Calculated properties

According to HSE06 hybrid DFT, Fe1 Mn1 O7 Sr3 (Cmcm) (remark: not the ground state) has a magnetic moment of 0.58 μB/atom. At the DFT (PBEsol) level, americium dioxide (I4_1/amd) shows a magnetic moment of 1.67 μB/atom. According to DFT-LDA, Co2 Pd2 Pt1 (I4mm) has a magnetic moment of 0.83 μB/atom. According to AM05, Mn3Al5 (Cmmm) (+1.5% biaxial strain in the (001) plane) has a magnetic moment of 0.00 μB/atom. According to vdW-DF-cx, C6H6Cl6FeO9Ru2 (P-1) (P = 1 GPa) has a magnetic moment of 0.13 μB/atom. At the HSE06 hybrid DFT level, Mn4P3 (C2/m) shows a magnetic moment of 1.86 μB/atom. At the DFT (PBEsol) level, Fe1 Ni1 (Pmma) (with the lattice vectors of FePd) shows a magnetic moment of 1.75 μB/atom. In experiments on unstrained Fe0.5Ni0.5 (alloy, Fm-3m), the saturation moment per atom is 1.56 μB (single crystal, 300 K, disordered, volume magnetization). At the TASK level, S2 Se8 Sn3 V2 (P3m1) shows a magnetic moment of 0.14 μB/atom. At the r2SCAN meta-GGA level, Co7 Nb2 (C2/m) (biaxially strained by +1.6% in the (100) plane) shows a magnetic moment of 1.00 μB/atom. According to PBEsol+SOC, CoPt2Pd5 (I4/mmm) (spins alternating (001) planes) has a magnetic moment of 0.00 μB/atom. According to r2SCAN meta-GGA, Co8 Mn4 Ta3 V1 (Pm-3m) (biaxially strained by +0.5% in the (111) plane) has a magnetic moment of 1.50 μB/atom. According to MS1, FeZn7 (Fm-3m) has a magnetic moment of 0.26 μB/atom. According to HSE06 hybrid DFT, Cr1 Pd1 Pt1 Rh1 (P4mm) (biaxially strained by +3% in the (100) plane) has a magnetic moment of 0.00 μB/atom. At the r2SCAN meta-GGA level, B4 Fe2 Mo1 (Immm) (biaxially strained by +1% in the (001) plane) shows a magnetic moment of 0.37 μB/atom. At the r2SCAN meta-GGA level, Cu3 Nb1 (Pm-3m) (with the lattice vectors of NbRu3) (remark: doubtful) shows a magnetic moment of 0.62 μB/atom. According to AM05, Cr3 Ga4 Mn1 (P4/mmm) has a magnetic moment of 1.20 μB/atom. According to DFT (PBEsol), Co5 W1 (Cmmm) (biaxially strained by +1.2% in the (001) plane) has a magnetic moment of 0.67 μB/atom. According to DFT-LDA, Co4 Cu1 Ti1 (F-43m) (remark: doubtful) has a magnetic moment of 0.60 μB/atom. According to r2SCAN meta-GGA, Cr2 Pd1 Te6 (P-31m) has a magnetic moment of 0.58 μB/atom. According to DFT (PBEsol), Rh2Ni3 (Immm) (remark: doubtful) has a magnetic moment of 0.14 μB/atom. According to SCAN, vanadium monoselenide (Cmcm) has a magnetic moment of 0.00 μB/atom. At the OFR2 level, Ru7Ge3Si (P-6m2) shows a magnetic moment of 0.20 μB/atom. According to HSE06 hybrid DFT, vanadium disulfide (Pa-3) (moments at tetrahedral angles) has a magnetic moment of 0.00 μB/atom. According to r2SCAN meta-GGA, Al1 Co2 Cu5 (R-3m) (+1.5% uniaxial strain parallel to [0001]) has a magnetic moment of 0.45 μB/atom. According to DFT (PBEsol), Ag3 Cr1 Sc3 Se8 (R-3m) has a magnetic moment of 0.18 μB/atom. According to MVS, BaMn2PSb (I4mm) (spins alternating (001) planes) has a magnetic moment of 0.00 μB/atom. According to DFT (PBEsol), Ag5 Mg4 Ti1 (P4/mmm) has a magnetic moment of 0.10 μB/atom. According to HSE06 hybrid DFT, Bi1 Ca2 Fe1 O6 (C2/m) (remark: not the ground state) has a magnetic moment of 0.50 μB/atom. According to r2SCAN meta-GGA, As2 Gd1 Y1 (R-3m) has a magnetic moment of 1.75 μB/atom. According to WC, Al2 Co5 Ti3 (P4/mmm) (biaxially strained by +1.2% in the (001) plane) (remark: doubtful) has a magnetic moment of 0.20 μB/atom. At the N12 level, FePdCu2 (I-4m2) (spins up-up-down) shows a magnetic moment of 0.26 μB/atom. According to DFT (PBEsol), europium hydride chloride (P4/nmm) (-0.5% uniaxial strain parallel to [110]) has a magnetic moment of 2.33 μB/atom.